Calculated properties

formula, symmetry, case, theory, result, measured
wurtzite CdSe, P63mc, -1.2% uniaxial strain along [1-100], GGA-PBEsol, mean electron effective mass 0.05 electron masses, unstrained CdSe (P63mc): electron mass 0.13 m_e (at Γ)
RbAgPtF6, P312, -, r²SCAN, elastic constant C33 19.52 GPa; elastic constant C44 12.18 GPa; Poisson's ratio (Hill average) 0.378; longitudinal speed of sound in a polycrystal 2.609 km/s; transverse speed of sound in a polycrystal 1.157 km/s; elastic Debye temperature 145.4 K, -